According to LDA (VWN), Na3LiCl3Br [P4/mmm] (remark: doubtful: it includes the strain energy of another functional's geometry) has an energy of mixing ΔE_mix (reference states: Li4Cl3Br and Na4Cl3Br, both in space group Pm-3m) of 20.57 meV atom⁻¹.

According to DFT (LDA), Na2Li2Cl3Br [P4/mmm] (remark: doubtful: it includes the strain energy of another functional's geometry) has an energy of mixing ΔE_mix (reference states: Li4Cl3Br and Na4Cl3Br, both in space group Pm-3m) of 28.39 meV atom⁻¹.

According to BEEF-vdW, NaLi3Cl3Br [Pm-3m] has an energy of mixing ΔE_mix (reference states: Li4Cl3Br and Na4Cl3Br, both in space group Pm-3m) of 19.27 meV atom⁻¹, a Poisson's ratio (Hill) of 0.228, an aggregate compressional wave velocity VP of 4.740 km/s, a polycrystalline shear wave velocity of 2.814 km/s and a θD^el of 343.4 K.